Formula  Case  Functional  Remark  Preferred charge state with EF at the top of the valence band of orthorhombic Hf0.5Zr0.5O2 [e]  Equilibrium defect charge state for EF at the orthorhombic Hf0.5Zr0.5O2 CBM [e]
an O vacancy near the interface of orthorhombic Hf0.5Zr0.5O2(100) on amorphous Al2O3  5.8 Å into the orthorhombic Hf0.5Zr0.5O2 from interface 2, at a site bonded to 2 Hf + 1 Zr  TASK  one site in one model; shallow levels aren't counted  2  0.00
an O vacancy with added F near the interface of orthorhombic Hf0.5Zr0.5O2(100) on amorphous SiO2  5.9 Å into the orthorhombic Hf0.5Zr0.5O2 from interface 1  HSE06  one site in one model; shallow levels aren't counted  1  0.00